DFT results

| formula | space group | theory | result |
|---|---|---|---|
| monoclinic TiVSe₄ | P2/m, No. 10 | r2SCAN+rVV10 | titanium site moment 0.10 μB; vanadium site moment 1.32 μB |
| hexagonal VMoTe₄ | P6̄m2, No. 187 | r2SCAN+rVV10 | vanadium site moment 1.18 μB |